| Formula | Symmetry | Method | Remark | Energy of mixing from CdZrNi2In and AlZrNi2In in the Cmmm structure [meV/atom] |
|---|---|---|---|---|
| AlCdZr2Ni4In2 | Amm2 | LDA | doubtful: the cell and its end members may not have kept one structure | 1.322 |